First-principles data

Ba₉Nb₂O(CN₂)N₈ [P-1] was studied in r²SCAN+rVV10, where its incompressibility equals 64 GPa.